Calculated properties

| Crystal | Symmetry | System | Method | Remark | Quadrupole coupling eQVzz/h of ⁴⁷Ti [MHz] | Field-gradient asymmetry η |
|---|---|---|---|---|---|---|
| rutile titanium(IV) oxide | No. 136 | H-H pair (H_i–H_i), charge 0, spin 1, about C1 symmetry, nucleus: Ti with 6 O at 1.99 to 2.04 Å, 7.49 Å from the atom with the most spin | HSE06 | not checked against measurements | 30.5 | 0.10 |